Calculated properties

With Boltzmann equation in PET-MAD, on a structure that the potential relaxed and DFT didn't, we obtain for Rb2AgSb (space group Cmcm, No. 63) (temperature: 300) an off-diagonal fraction κOD/κL at 300 K (phonon Boltzmann transport, MLFF) of 16 %, a 4-phonon scattering normalised by total scattering for heat-transporting modes at 300 K (phonon Boltzmann equation, MLFF) of 22 % and a κ-weighted median phonon MFP (MLIP, BTE, 300 K) of 9.9 nm. With Boltzmann equation in PET-MAD, on a structure that the potential relaxed and DFT didn't, we obtain for Pb2MgMoO6 (space group Pmn2_1, No. 31) (temperature: 300) an off-diagonal fraction κOD/κL at 300 K (phonon Boltzmann transport, MLFF) of 37 %, a 4-phonon scattering normalised by total scattering for heat-transporting modes at 300 K (phonon Boltzmann equation, MLFF) of 14 % and a κ-weighted median phonon MFP (MLIP, BTE, 300 K) of 4.3 nm.